Simulation summary

Calculations on TiCrSi₂C₄ [P3m1] with r2SCAN meta-GGA yield an electronic density of states near the Fermi level (within about 0.2 eV) of 0.105 states/eV per atom, a spin polarisation in the vicinity of the Fermi level of 90.94 % and a largest atomic spin magnetic moment of 1.871 Bohr magnetons.
Calculations on Ni₂FeGe [Fm3̄m] with PBEsol+SOC yield an electronic density of states near the Fermi level (within about 0.2 eV) of 0.866 states/eV per atom, a largest atomic spin magnetic moment of 2.748 Bohr magnetons and a largest magnitude of the atomic orbital moment μL of 0.054 Bohr magnetons.
Calculations on SrCu [R-3m] (-3% uniaxial strain along [0001]) with MN12-L yield an electronic density of states near the Fermi level (within about 0.2 eV) of 0.632 states/eV per atom and an avg. Fermi velocity vF of 4.239 10⁵ m/s.
With r2SCAN meta-GGA, we obtain for Sc₃O [P6₃/mcm] (remark: doubtful: the average over energy may be far from the value at the Fermi level itself, and can even change the other way) an electronic density of states near the Fermi level (within about 0.2 eV) of 0.912 states/eV per atom.